Simulation summary

With r2SCAN+rVV10, we obtain for orthorhombic CsZnCl3 (No. 62) a calculated band gap of 5.01 eV. Calculations on monoclinic Ba2BN2H3 (No. 8) with hybrid DFT (HSE06) yield a calculated band gap of 4.45 eV. Calculations on orthorhombic Zn2NI (No. 62) with hybrid DFT (HSE06) yield a calculated band gap of 2.86 eV. Calculations on tetragonal TiNbAl6 (No. 123) with DFT (r2SCAN) yield a calculated band gap of 0.00 eV.